First-principles data

Cl at the (11-23)[1-100] symmetric tilt grain boundary in hcp Ru, substituting on the most compressed Ru site, one solute atom per 0.83 nm² by r2SCAN (remark: this method missed its lab check) -> E_seg vs. substitutional solute in bulk Ru (E_seg < 0: segregation favored) -0.31 eV